H4Pb2CuO4I2 in P4mm was studied in SevenNet-l3i5 (machine-learned potential), where its V/N equals 18.3 Å³ per atom. Rh6CoNiAl8 in I4/mmm was studied in r²SCAN+rVV10, where its V/N equals 12.7 Å³ per atom.